Q: What does r2SCAN+rVV10 give for Fm-3m Cs2ZrCl6(111) on P63/mmc Na3P(0001)?
A: The work of separation is 0.283 J/m², the shortest distance across is 2.75 Å and the interface dipole is 0.569 eV.

Task: estimate the r2SCAN+rVV10 result for Ba₄As₂O(001) deposited on InAs(110).
Answer: work of separation 0.647 J/m², shortest distance across 2.56 Å and interface dipole -1.46 eV

Task: estimate the r2SCAN+rVV10 result for I4/mcm FeSn2(110) on P-31m PbSb2O6(11-20) (remark: this method failed a lab check: work of separation).
Answer: work of separation 1.91 J/m²

Q: What does r2SCAN+rVV10 give for bcc W(100) deposited on SrSe(100) (remark: this method failed a lab check: work of separation)?
A: The work of separation is 1.38 J/m².

Q: What does r2SCAN+rVV10 give for LiF(100) deposited on NiF₂(110)?
A: The work of separation is 0.691 J/m², the shortest distance across is 1.86 Å and the interface dipole is -2.52 eV.

Q: What does r2SCAN+rVV10 give for Ag(110) deposited on Ta(110)?
A: The work of separation is 3.09 J/m², the shortest distance across is 2.73 Å and the contact potential is -0.729 eV.

Q: What does r2SCAN+rVV10 give for RbLuS₂(101̄4) deposited on LaBr₃(101̄0)?
A: The work of separation is 0.340 J/m², the shortest distance across is 2.82 Å and the interface dipole is -1.11 eV.

Q: What does r2SCAN+rVV10 give for cubic ZrO₂(110) deposited on CdTe(110)?
A: The work of separation is 0.696 J/m², the shortest distance across is 2.12 Å and the interface dipole is -1.41 eV.

Q: What does r2SCAN+rVV10 give for LiF(100) deposited on SrTiO₃(100)?
A: The work of separation is 1.30 J/m², the shortest distance across is 2.11 Å and the interface dipole is -0.618 eV.

Task: estimate the r2SCAN+rVV10 result for Fm-3m Cu(110) on F-43m GaSb(110) (remark: this method failed a lab check: work of separation).
Answer: work of separation 2.11 J/m²

Task: estimate the r2SCAN+rVV10 result for bcc W(110) deposited on CoSi₂(110), coincidence cell 4.
Answer: work of separation 4.76 J/m², shortest distance across 2.35 Å and contact potential -0.159 eV

Q: What does r2SCAN+rVV10 give for cubic CdSe(100) deposited on SrS(100)?
A: The work of separation is 0.716 J/m², the shortest distance across is 2.61 Å and the interface dipole is 1.34 eV.

Q: What does r2SCAN+rVV10 give for Mg₃Sb₂(0001) deposited on K₃Bi(0001)?
A: The work of separation is 0.856 J/m², the shortest distance across is 2.74 Å and the interface dipole is 1.01 eV.

Task: estimate the r2SCAN+rVV10 result for Fm-3m Au(111) on Im-3m V(100), fit 4.
Answer: work of separation 3.88 J/m², shortest distance across 2.64 Å and contact potential 1.39 eV

Task: estimate the r2SCAN+rVV10 result for RuSi(100) deposited on OsSi(100).
Answer: work of separation 5.41 J/m², shortest distance across 2.37 Å and interface dipole -0.203 eV

Task: estimate the r2SCAN+rVV10 result for hexagonal BN(0001) deposited on Mg₂Sn(111).
Answer: work of separation 0.377 J/m², shortest distance across 2.62 Å and interface dipole -1.19 eV

Q: What does r2SCAN+rVV10 give for HfS₂(0001) deposited on AlNbO₄(001)?
A: The work of separation is 0.314 J/m², the shortest distance across is 3.08 Å and the interface dipole is -0.134 eV.

Task: estimate the r2SCAN+rVV10 result for P63/mmc BN(0001) on P42/mbc SeO2(100).
Answer: work of separation 0.275 J/m², shortest distance across 2.62 Å and interface dipole -0.0605 eV

Q: What does r2SCAN+rVV10 give for KMgF₃(100) deposited on K₂MgH₄(001)?
A: The work of separation is 1.22 J/m², the shortest distance across is 1.96 Å and the interface dipole is 1.12 eV.

Task: estimate the r2SCAN+rVV10 result for Pm-3m TiRu(110) on Pm-3m BaSnO3(100) (remark: this method failed a lab check: work of separation).
Answer: work of separation 3.12 J/m²

Q: What does r2SCAN+rVV10 give for P63mc BeO(11-20) on R-3m RbSmO2(10-14), fit 2?
A: The work of separation is 0.936 J/m², the shortest distance across is 1.54 Å and the interface dipole is 1.95 eV.

Task: estimate the r2SCAN+rVV10 result for P63mc AlN(10-10) on P42/mnm MnF2(100).
Answer: work of separation 1.70 J/m², shortest distance across 1.76 Å and interface dipole -0.353 eV

Q: What does r2SCAN+rVV10 give for Cu(111) deposited on Ta₅N₆(0001)?
A: The work of separation is 2.71 J/m², the shortest distance across is 2.68 Å and the contact potential is 0.813 eV.

Q: What does r2SCAN+rVV10 give for Fm-3m LiBr(100) on Pm-3m LaAlO3(100)?
A: The work of separation is 0.949 J/m², the shortest distance across is 2.01 Å and the interface dipole is 0.612 eV.

Q: What does r2SCAN+rVV10 give for Fm-3m Co(110) on R-3m B6P(10-11) (remark: this method failed a lab check: work of separation)?
A: The work of separation is 3.42 J/m².

Task: estimate the r2SCAN+rVV10 result for RuO₂(110) deposited on Mo₃B₂(100).
Answer: work of separation 4.21 J/m², shortest distance across 1.37 Å and contact potential 0.989 eV

Q: What does r2SCAN+rVV10 give for hexagonal GaN(101̄0) deposited on AgCd₂GaS₄(110)?
A: The work of separation is 0.874 J/m², the shortest distance across is 2.25 Å and the interface dipole is -0.644 eV.

Q: What does r2SCAN+rVV10 give for HoAs(100) deposited on AlF₃(112̄0) (remark: this method failed a lab check: work of separation)?
A: The work of separation is 0.916 J/m².

Task: estimate the r2SCAN+rVV10 result for LiCl(100) deposited on Rb₂PtS₂(011), coincidence cell 2.
Answer: work of separation 0.365 J/m², shortest distance across 2.56 Å and interface dipole 1.48 eV

Q: What does r2SCAN+rVV10 give for Pt(111) deposited on LaRu₂(111)?
A: The work of separation is 3.64 J/m², the shortest distance across is 2.66 Å and the contact potential is 2.90 eV.

Task: estimate the r2SCAN+rVV10 result for MgCl₂(0001) deposited on CuCl(110).
Answer: work of separation 0.150 J/m², shortest distance across 3.27 Å and interface dipole 0.0673 eV

Task: estimate the r2SCAN+rVV10 result for Ta(100) deposited on NiSi(001), coincidence cell 2.
Answer: work of separation 4.57 J/m², shortest distance across 2.48 Å and contact potential -0.773 eV